rev-vdW-DF2//r²SCAN+rVV10 predicts that the reaction Fe* + 3 F* + HBr(g) → Fe vacancy + FeF2Br(g) + HF(g) at a top Fe atom (originally bonded to 5 F) on five-coordinate site of FeF<sub>3</sub>(01-12) (cell area 1.33 nm²) (remark: r2SCAN+rVV10 missed its lab check on which materials etch) has an overall ΔE per removed atom of 3.43 eV. r²SCAN+rVV10 gives the etch reaction 1/2 Y2O3(s) + 3 HCl(g) + 2 PMe3(g) → YCl3(PMe3)2(g) + 1.5 H2O(g) of Y<sub>2</sub>O<sub>3</sub>(s) [Ia-3] an overall ΔE per removed atom of -1.40 eV. r²SCAN+rVV10 gives the reaction Cu* + Br* + PMe3(g) → Cu vacancy + CuBr(PMe3)(g) at a top Cu atom (originally bonded to 3 Br) on CuBr (110) (cell area 1.78 nm²) (remark: not checked against measurements; the whole slab distorted, so it may not be the real surface) an overall ΔE per removed atom of 0.30 eV. ωB97M-V//r²SCAN+rVV10 predicts that the etch reaction GaF3(s) + NMe3(g) → GaF3(NMe3)(g) of bulk GaF3 [R-3c] (remark: only r2SCAN+rVV10 has a lab check's verdict) has an overall ΔE per removed atom of 0.79 eV. r²SCAN+rVV10 gives the reaction Al* + 3 F* + 3 HCl(g) → Al vacancy + AlCl3(g) + 3 HF(g) at a top Al atom (originally bonded to 6 F) on α-AlF3(01-12) at its sixfold site (1.92 nm² cell) (remark: this method missed its lab check on which materials etch) an overall ΔE per removed atom of 6.43 eV. RPBE//r²SCAN+rVV10 predicts that the etch reaction ZrF4(s) + 4 iPrOH(g) → Zr(OiPr)4(g) + 4 HF(g) of bulk ZrF4 [C2/c] (remark: only r2SCAN+rVV10 has a lab check's verdict) has an overall ΔE per removed atom of 2.59 eV. HSE06-D3(BJ)//r²SCAN+rVV10 predicts that the reaction Sn* + 4 F* + PEt3(g) → Sn vacancy + SnF4(PEt3)(g) at a top Sn atom (originally bonded to 5 O and 1 F) on fluorinated rutile SnO<sub>2</sub>(110) surface with F coverage of 9.3 nm⁻² (cell area 1.29 nm²) (remark: not checked against measurements; sensitive to the slab's thickness) has an overall ΔE per removed atom of 4.11 eV. RPBE//r²SCAN+rVV10 predicts that the reaction Hf* + 4 F* + 4 iPrOH(g) → Hf vacancy + Hf(OiPr)4(g) + 4 HF(g) at a top Hf atom (originally bonded to 6 F; already out on the surface, 6.3 Å from its lattice site) on fluorinated m-HfO<sub>2</sub>(-111) with 18.3 F/nm² (with surface reconstruction, 1.31 nm² surface cell) (remark: r2SCAN+rVV10 missed its lab check on which materials etch; the surface has many rebuilt forms, and lower ones may exist; the surface is metastable, as it has a lower form) has an overall ΔE per removed atom of 3.12 eV. HSE06-D3(BJ)//r²SCAN+rVV10 predicts that the reaction Ga* + 3 CH3SH(g) → Ga vacancy holding 3 H + Ga(SCH3)3(g) at a top Ga atom (originally bonded to 3 O) on bare (010) surface of β-Ga<sub>2</sub>O<sub>3</sub> (cell area 1.37 nm²) (remark: r2SCAN+rVV10 missed its lab check on which materials etch; the surface is metastable, as it has a lower form) has an overall ΔE per removed atom of -3.34 eV. RPBE//r²SCAN+rVV10 gives the reaction Hf* + 4 F* + 4 CH3OH(g) → Hf vacancy + Hf(OCH3)4(g) + 4 HF(g) at a top Hf atom (originally bonded to 6 F) on amorphous HfF<sub>4</sub> (cell area 1.39 nm²) (remark: r2SCAN+rVV10 missed its lab check on which materials etch; one site of one small amorphous model) an overall ΔE per removed atom of 2.81 eV. HSE06-D3(BJ)//r²SCAN+rVV10 gives the etch reaction ScF3(s) + 2 Hacnac(g) → ScF(acnac)2(g) + 2 HF(g) (acnac = 4-iminopent-2-en-2-olate) of ScF<sub>3</sub>(s) [Pm-3m] (remark: only r2SCAN+rVV10 has a lab check's verdict) an overall ΔE per removed atom of 2.98 eV. RPBE//r²SCAN+rVV10 gives the reaction Ti* + 4 Htfac(g) → Ti vacancy holding 4 H + Ti(tfac)4(g) (tfac = trifluoroacetylacetonate) at a top Ti atom (originally bonded to 5 O) on bare (110) surface of rutile TiO<sub>2</sub> (cell area 1.15 nm²) (remark: r2SCAN+rVV10 missed its lab check on which materials etch; sensitive to the slab's thickness) an overall ΔE per removed atom of 0.59 eV. RPBE//r²SCAN+rVV10 predicts that the etch reaction PbF2(s) + TMEDA(g) → PbF2(TMEDA)(g) (TMEDA = tetramethylethylenediamine) of PbF<sub>2</sub>(s) [Fm-3m] (remark: only r2SCAN+rVV10 has a lab check's verdict) has an overall ΔE per removed atom of 0.69 eV. RPBE//r²SCAN+rVV10 gives the etch reaction SrF2(s) + PMe3(g) → SrF2(PMe3)(g) of SrF<sub>2</sub>(s) [Fm-3m] (remark: only r2SCAN+rVV10 has a lab check's verdict) an overall ΔE per removed atom of 2.77 eV. ωB97M-V//r²SCAN+rVV10 predicts that the reaction Zr* + 4 F* + 3 SiH4(g) → Zr vacancy + ZrH3F(g) + 3 SiH3F(g) at a top Zr atom (originally bonded to 6 F) on (-111) face of β-ZrF<sub>4</sub> (cell area 1.80 nm²) (remark: r2SCAN+rVV10 missed its lab check on which materials etch) has an overall ΔE per removed atom of 6.15 eV. RPBE//r²SCAN+rVV10 gives the reaction Li* + F* + 2 N2H4(g) → Li vacancy + LiF(N2H4)2(g) at a top Li atom (originally bonded to 5 F) on LiF (100) (cell area 1.18 nm²) (remark: not checked against measurements) an overall ΔE per removed atom of 1.73 eV.